DFT results

MgCdS2 (R-3m) by DFT-r2SCAN (remark: without LO-TO splitting) => ω_max(Γ) 388 cm⁻¹
rocksalt ZrC (Fm-3m), -3% biaxial strain parallel to (110) by DFT-r2SCAN (remark: without LO-TO splitting) => ω_max(Γ) 498 cm⁻¹ [experiment: unstrained ZrC (Fm-3m): zone-centre TO phonon = 13 THz (zone-centre optical mode, TO and LO not distinguished)]
MgCd3Se3Te (P3m1) by DFT-r2SCAN (remark: without LO-TO splitting) => ω_max(Γ) 286 cm⁻¹
SrMgCd5 (I-4m2) by DFT-PBEsol (remark: without LO-TO splitting) => ω_max(Γ) 263 cm⁻¹
Nb2VMn3 (P4/mmm), +1% biaxial strain parallel to (110) by DFT-r2SCAN (remark: without LO-TO splitting) => ω_max(Γ) 337 cm⁻¹
C11b Cr2Al, +1.6% biaxial strain parallel to (110) by DFT-r2SCAN (remark: without LO-TO splitting) => ω_max(Γ) 397 cm⁻¹
TiWCAs (P-6m2) by DFT-PBEsol (remark: without LO-TO splitting) => ω_max(Γ) 654 cm⁻¹
CoPt3 (Pm-3m) by HSE12s (remark: without LO-TO splitting) => ω_max(Γ) 204 cm⁻¹
Sn3GeS2Se6 (P3m1), -0.8% biaxial strain parallel to (0001) by rVV10 (remark: without LO-TO splitting) => ω_max(Γ) 302 cm⁻¹
InTiGa2 (P4/mmm) by DFT-HSE06 (remark: without LO-TO splitting) => ω_max(Γ) 222 cm⁻¹
Sr3Bi2O8 (R-3m) by HISS+SOC (remark: without LO-TO splitting) => ω_max(Γ) 786 cm⁻¹
Pb3SnS4 (Amm2), +0.8% biaxial strain parallel to (001) by rVV10 (remark: without LO-TO splitting) => ω_max(Γ) 237 cm⁻¹
Ag2AuCu (P4/mmm) by EAM (force field) (remark: without LO-TO splitting) => ω_max(Γ) 192 cm⁻¹
K2TeS2 (Cmc21) by PET-OMat-S (machine-learned potential) (remark: without LO-TO splitting) => ω_max(Γ) 323 cm⁻¹
In2AlP2As (Cm), at 2 GPa by DFT-HSE06 (remark: without LO-TO splitting) => ω_max(Γ) 424 cm⁻¹
Sc6SiGeC2 (Fm-3m), +1.6% biaxial strain in the (001) plane by DFT (LDA) (remark: without LO-TO splitting) => ω_max(Γ) 615 cm⁻¹
Ru2AuAl3 (Cmmm) by PET-OMAD-S (machine-learned potential) (remark: without LO-TO splitting) => ω_max(Γ) 348 cm⁻¹
MgY2F8 (C2/m), +1.5% uniaxial strain along [010] by DFT-PBEsol (remark: without LO-TO splitting) => ω_max(Γ) 596 cm⁻¹
LaIr2B2N (I4/mmm), uniaxial strain ε = +1.6% along [001] by HSE03 (remark: without LO-TO splitting) => ω_max(Γ) 1045 cm⁻¹
MgLa2 (Cmcm) by DFT-r2SCAN (remark: without LO-TO splitting) => ω_max(Γ) 198 cm⁻¹
ordered Sr0.5Ca0.5Br (R-3m), uniaxial strain ε = -1.5% along [1-100] by PET-OMat-S (machine-learned potential) (remark: without LO-TO splitting) => ω_max(Γ) 156 cm⁻¹
MnCo (Pm-3m), (110)-plane biaxial strain: +3.6%, cell clamped out of plane by DFT-PBEsol (remark: without LO-TO splitting) => ω_max(Γ) 249 cm⁻¹
RbKAuAs (P21/m), -2.25% biaxial strain in the (010) plane by DFT-PBEsol (remark: without LO-TO splitting) => ω_max(Γ) 216 cm⁻¹
Pt2B (P63/mmc), +1.5% biaxial strain parallel to (0001) by DFT-r2SCAN (remark: without LO-TO splitting) => ω_max(Γ) 479 cm⁻¹